Computed values

SevenNet-0+D3(BJ) (machine-learned potential) gives GeSi3O8 (P321) (P321 order with 12% unlike pairs) an energy relative to the P3 ordering of -3.916 meV atom⁻¹.
GGA-PBEsol predicts that trigonal SnGeSi₂O₈ (No. 150) (P321 order with 100% unlike pairs) has an energy relative to the P3 ordering of 0.022 meV atom⁻¹.